DFT results

tetragonal NaRb2SbO4 (I-4) / DFT-HSE06 / energy of formation -1.59 eV/atom
Hf6Ga2C (P4/mmm) / MACE-MPA-0 (machine-learned potential) / energy of formation -0.41 eV/atom
WPtS4 (P-3m1) / rev-vdW-DF2 / energy of formation -0.52 eV/atom
RaSr2Pb6As6 (P-31m) / DFT-r2SCAN / energy of formation -0.53 eV/atom
rhombohedral Al4Ni2CuIr (R-3m) / DFT-HSE06 / energy of formation -0.71 eV/atom
triclinic CH3N3O2S (P-1) / HSE06+D3(BJ) (remark: doubtful: it includes the strain energy of another functional's geometry) / energy of formation -0.24 eV/atom
NiCoAl4 (P3m1) / MS-B86bl / energy of formation -0.24 eV/atom
V3W5 (Im-3m) / MACE-MPA-0 (machine-learned potential) / energy of formation -0.08 eV/atom
monoclinic Pt4TaSe10 (C2/m) / DFT (LDA) (remark: doubtful: it includes the strain energy of another functional's geometry) / energy of formation -0.36 eV/atom
tetragonal SnIr2LaSi (I4mm) / rMS-RPBEl / energy of formation -0.79 eV/atom
trigonal AlGa2NSb2 (P3m1) / BEEF-vdW / energy of formation 0.15 eV/atom
WRuNi2Ge2 (P4mm) / PET-OMat-S (machine-learned potential) / energy of formation 0.01 eV/atom